crystal  space group  method  conduction band spin splitting parameter αc [eV Å]
cubic ZrCaF₆  Fm3̄m, #225  r²SCAN + spin-orbit coupling  0.00
ZrSrF₆  Fm3̄m, #225  r²SCAN + spin-orbit coupling  0.00
Sr2TiGeO6  Fm-3m  r²SCAN + spin-orbit coupling  0.00
KNbO3  Pm-3m  r²SCAN + spin-orbit coupling  0.00
SnV2O7  Pa-3  r²SCAN + spin-orbit coupling  0.00
BaSr3O4  Pm-3m  r²SCAN + spin-orbit coupling  0.00
HfCa₆O₈  Fm3̄m, #225  r²SCAN + spin-orbit coupling  0.00